* Al$_{7}$BN$_{8}$ in Cm, monoclinic, Al-site Ni, chemically ordered alloy, 4b site, 4 N neighbors, mean bond length 1.90 Å: HSE06 (remark: a charge may not be stable; this method missed its lab check) maximum stable charge state 3 e
* YAG (Al$_{5}$Y$_{3}$O$_{12}$), Y-site Ga: HSE06 (remark: a charge may not be stable; the carriers may be the host's own; a further charge may be stable) maximum stable charge state 2 e
* AlGa$_{3}$P$_{4}$ in P-43m, cubic, Al-site Nb, chemically ordered alloy: HSE06 (remark: a charge may not be stable) maximum stable charge state 2 e, lowest stable defect charge state -1 e
* zinc-blende ZnS in F-43m, Hf on Zn's site: DD-RSH-CAM maximum stable charge state 2 e, lowest stable defect charge state 0.00 e